Crystal; Space group; Case; Functional; Remark; Result
neodymium hexaboride; Pm-3m, No. 221; (110) slab, 5.8 Å film; DFT-PBEsol; -; net magnetization 0.52 μ_B/atom
BaSrZnWO6; F-43m, No. 216; -; DFT-PBEsol; doubtful: the cell and its end members may not have kept one structure; Ba2ZnWO6–Sr2ZnWO6 mixing energy (Fm-3m endmembers as reference) 4.563 meV atom⁻¹
cesium hexaiodostannate(IV); Fm-3m, No. 225; (111) slab, 13.9 Å film; AM05; -; conduction band minimum below the vacuum level 5.02 eV
rock-salt nickel monohydride; -; (001) slab, 11.0 Å film; DFT-PBEsol; -; work function Φ 4.93 eV